DFT results

Sr2LaIn3 in Cmmm was studied in DFT-r2SCAN, where its plasma frequency equals 3.33 eV, its rms Fermi velocity equals 5.38 ×10⁵ m/s, its resistivity times mean free path equals 25.4 ×10⁻¹⁶ Ω m², its lowest plasma frequency equals 2.99 eV, its highest plasma frequency equals 3.49 eV and its resistivity times mean free path along best axis equals 21.6 ×10⁻¹⁶ Ω m².
Within r2SCAN+U, CdCu2O3 in Pmmn, #59 is found to have a mean Bader charge (Cu) of 1.12 e, a mean Bader charge (Cd) of 1.28 e and a mean Bader charge (O) of -1.17 e.
Within r2SCAN+rVV10, PdBa4SI2 in P2/m, #10 is found to have a mean Bader basin volume (Ba) of 30.5 Å³, a mean Bader basin volume (Pd) of 43.9 Å³, a mean Bader basin volume (S) of 37.5 Å³ and a mean Bader basin volume (I) of 52.7 Å³.
Pd8InBi2 in Immm was studied in DFT-r2SCAN, where its plasma frequency equals 4.39 eV, its rms Fermi velocity equals 6.33 ×10⁵ m/s, its resistivity times mean free path equals 17.2 ×10⁻¹⁶ Ω m², its lowest plasma frequency equals 3.52 eV, its highest plasma frequency equals 5.51 eV and its resistivity times mean free path along best axis equals 11.8 ×10⁻¹⁶ Ω m².
Within DFT-r2SCAN, Zn11NiZr in C2/m, #12 is found to have a mean interband ε2 from 800 to 2500 nm of 43.
InZnCu2 in P4/mmm, #123 was studied in DFT-r2SCAN, where its states at the Fermi level equals 0.17 per eV per atom.
In10Ag2Ba in Fmmm, #69 was studied in DFT-r2SCAN, where its elastic constant (C44) equals 12.3 GPa, its elastic constant (C55) equals 5.7 GPa and its elastic constant (C66) equals 18.7 GPa.
Within DFT-r2SCAN, SrAg3Sn in Cm is found to have a permittivity at 633 nm (ε1) of -4.3 and a permittivity at 633 nm (ε2) of 26.